Simulation summary

We ran HSE06 ΔSCF on r2SCAN geometries on the complex formed by F at an interstitial site and Sb replacing Si in zinc blende SiGe (an ordered alloy, charge 0, atom: Ge with 3 Si at 2.39 to 2.41 Å, 1 Sb at 2.63 Å and 1 F at 3.06 Å, 2.6 Å from the defect) (remark: such values missed their lab check; one k-point can split like atoms by about 0.3 eV) and found that its change in germanium 2p binding energy from its perfect-crystal value is 0.21 eV.